DFT results

formula; case; functional; remark; result
isolated neutral P–Rh diatomic system; zero of energy at infinitely separated atoms, lowest electronic state obtained; scalar-relativistic Hartree-Fock; not checked against measurements; "interaction energy ΔE_int at 1.1 Å 62.46 eV; interaction energy ΔE_int at 1.2 Å 38.61 eV; interaction energy ΔE_int at 1.3 Å 23.92 eV; interaction energy ΔE_int at 1.4 Å 14.81 eV; interaction energy ΔE_int at 1.5 Å 9.171 eV; interaction energy ΔE_int at 1.6 Å 5.716 eV"
non-crystalline InGaZnO4; "Zn atom (bonded to 5 O; 3.95 Å from the defect) at an O vacancy holding one H (charge -1; as H on metal; the missing O was bonded to 1 In, 1 Ga and 2 Zn; nearest metals Ga at 1.7 Å, Zn at 2.0 Å, Zn at 2.4 Å, In at 3.1 Å and Ga at 3.2 Å)"; LAK on r2SCAN geometries; "such values missed their lab check; a learned potential made the glass; it may ionize in a larger cell; metals trap two of the electrons, and in HSE06 such forms are almost never as stable as charge +1"; ⁶⁷Zn quadrupolar coupling constant C_Q 15.9 MHz
CH3CH2CH3 adsorbed on the Mo(111) surface; -; optB88-vdW//rev-vdW-DF2; the same calculation in rev-vdW-DF2 missed its lab check; "E_ads (negative if bound) -0.45 eV; ΔEf [CH4(g)/H2(g) reference] 0.89 eV"
single Ru adatom on the Co_0.75Zn_0.25 top layer of Co(0001); -; transition-state theory on RPBE; "not checked against measurements; the added element's arrangement is assumed"; "k_hop per path along the easiest direction (T = 25 °C) 0.0084 s⁻¹; k_hop per path along the easiest direction (T = 100 °C) 6.4 s⁻¹; k_hop per path along the easiest direction (T = 250 °C) 13000 s⁻¹; k_hop per path along the easiest direction (T = 400 °C) 840000 s⁻¹"
amorphous SiO2 with 4.1 OH per nm²; "dichlorobis(cyclopentadienyl)hafnium adsorbed on a full inhibitor layer of bis(dimethylamino)dimethylsilane (bound by SiMe2(NMe2)2 + H* → SiC4H12N* + C2H7N; 2.1 per nm²), less one molecule per cell,, 1.45 nm² cell, gas at 10 Pa"; transition-state theory on r2SCAN+rVV10; "not checked against measurements; one patch of a glass that a learned potential made; the reference layer relaxed to a lower form; the slab has a lower form; with estimated vibrations"; base-10 logarithm of the equilibrium fractional coverage of the intact adsorbate at 250 °C, without reactions -6.3
amorphous In-Ga-Zn oxide (In:Ga:Zn = 1:3:6); "O atom (bonded to 1 In, 1 Ga and 2 Zn; 3.09 Å from the defect) at an O vacancy (charge +2; the missing O was bonded to 1 In and 2 Zn; nearest metals In at 2.3 Å, Zn at 2.6 Å, Zn at 2.9 Å, Zn at 2.9 Å and Zn at 3.1 Å)"; DFT-r2SCAN; "not checked against measurements; a learned potential made the glass; without the cell's charged background, about 0.2 eV higher per unit of positive charge; with the core hole its sign may differ"; "initial-state O 1s binding energy relative to the average for oxygen in the defect-free film 0.35 eV; initial-state ΔBE(O 1s) vs. the same atom without the defect 0.37 eV"
S on the Al site at the coincidence interface between Al3Sc(111) and Ti-terminated TiN(111); solute coverage 1 atom per 0.87 nm², 1:4 coincidence cell, 0° rotation, TiN strained -3.4% and -3.4%; RPBE; "not checked against measurements; an idealized interface, with no sites tried inside the TiN"; minimum segregation energy over all sites, relative to a substitutional site in bulk Al3Sc (negative if bound) -0.70 eV
gaseous nOctSH; name: 1-octanethiol; ωB97M-V//ωB97X-D3(BJ); -; "sulfur 3p content of the orbital vacated by vertical electron removal 89 %; carbon 2p content of the orbital vacated by vertical electron removal 6 %; root-mean-square (RMS) radius of the orbital from which the electron is removed in vertical ionization 1.6 Å"